Simulation summary

At the WC level, ZnCd2SeSTe in C2, no. 5 (remark: doubtful: it includes the strain energy of another functional's geometry) shows a mixing enthalpy with respect to Imm2 Cd2ZnS2Te and Imm2 Cd2ZnSe2Te of 0.121 meV/atom.